Formula, Symmetry, Case, Functional, Surface energy [J m-2]
CoPdSi2(001) surface, P21, d_slab = 4.6 Å, PBEsol, 1.20